Calculated properties

LDA predicts that a neutral arsenic-on-gallium antisite (As_Ga) (site 1 of 6) in trigonal AsGa6Sb5 (#156) (36 atoms per supercell, pure elements as reference) (remark: doubtful) has a formation energy E_f of 1.5 eV. PBE predicts that orthorhombic Co4NiPt2Cu5 intermetallic (#25) has a mean density of states in a window of roughly ±0.4 eV centred on E_F of 0.996 states/eV per atom, a spin polarization near E_F of -57.30 %, a largest on-site spin moment of 1.781 μB and an excess enthalpy over a mechanical mixture of Pmm2 Co4Ni3Cu5 and Pmm2 Co4Pt3Cu5 of -12.14 meV/atom. r²SCAN gives a 2D slab of CdI2-type FeI2 (thickness of 2 layers) (remark: not the ground state) a net magnetic moment μ of 1.3 μB per atom. LDA gives the (11-20) surface of AgGaSeTe (P3m1) (5.8 Å film) (remark: doubtful: the cells may differ in a second way, such as a distortion that only some of them made, so their differences needn't come from the stated change) an ionisation energy of 5.5 eV. r2SCAN+D3(BJ) predicts that GeSe2 (Ibam) (remark: doubtful: it includes the strain energy of another functional's geometry) has a formation enthalpy of -0.3 eV per atom. When GeSe2 (phase not stated) is measured, the formation enthalpy is -93.2 kJ/mol (single crystal, 298.15 K, mean of two discrepant calorimetric methods, uncertainty 12 kJ/mol, fluorine combustion). HSE06@PBE predicts that a sheet of Ga3Te2Se (C2/m) (2 layers) has an ionisation energy of 5.4 eV. TPSS gives B6N3AsP2 (P31m) (remark: doubtful: it includes the strain energy of another functional's geometry) a formation enthalpy of -0.1 eV per atom. PBE gives a neutral vacant nitrogen site (Va_N) (site 3 of 5) in monoclinic Sc3AlInN5 (scandium aluminum indium nitride) (#8) (30-atom simulation cell) a computed largest E_g near the Fermi energy of 0.664 eV and a computed HOMO-LUMO energy gap ΔE_HL of 0.000 eV.